## tetragonal Ag2BeSiSe4 [I-4, no. 82]
r2SCAN meta-GGA results
ΔE_f: -0.5 eV per atom

## rhombohedral CaNi4O8 [R-3m, no. 166]
r2SCAN meta-GGA results
ΔE_f: -1.4 eV per atom

## tetragonal Ti3MoRh2 [P4/mmm, no. 123]
r2SCAN meta-GGA results
ΔE_f: -0.6 eV per atom

## Ti2Sn3O10 [P-421m]
HSE06 hybrid DFT results
ΔE_f: -2.3 eV per atom

## cubic Co4Ga3Ge [Im-3m, no. 229]
r2SCAN meta-GGA results
ΔE_f: -0.1 eV per atom

## monoclinic Mg2Si2As3P [C2, no. 5]
r2SCAN meta-GGA results
ΔE_f: -0.4 eV per atom

## cubic PrOs2 [Fd-3m, no. 227]
r2SCAN meta-GGA results
ΔE_f: 0.0 eV per atom

## orthorhombic Sr2CaO3 [Fddd, no. 70]
r2SCAN meta-GGA results
ΔE_f: -3.0 eV per atom

## hexagonal LaRhTe [P6_3/mmc, no. 194]
r²SCANh results
ΔE_f: -1.4 eV per atom

## MAX-phase Mo2GaC
r2SCAN meta-GGA results
ΔE_f: -0.1 eV per atom

## rhombohedral In3S [R-3m, no. 166]
r²SCAN+rVV10 results
ΔE_f: -0.3 eV per atom

## Ruddlesden–Popper Sr3V2O7
r²SCANh results
ΔE_f: -3.1 eV per atom